Simulation summary

## fluorinated m-HfO2(-111), F areal density 18.3 × 10¹⁴ cm⁻², reaction Hf(PMe3)2* + 4 F* → Hf vacancy + HfF4(PMe3)2(g) at a top Hf atom (originally bonded to 6 F; already out on the surface, 6.3 Å from its lattice site), surface: rebuilt, cell area: 1.31 nm²
ωB97M-V//r2SCAN+rVV10 results
remark: not checked against measurements; a state may be metastable; the surface has many rebuilt forms, and lower ones may exist; the surface is metastable, as it has a lower form
E_des(etch product): 4.04 eV